DFT results

We ran r²SCAN on LaIrPtP2 (space group P4/nmm) and found that its resistivity × MFP, worst axis is 39.5 ×10⁻¹⁶ Ω m².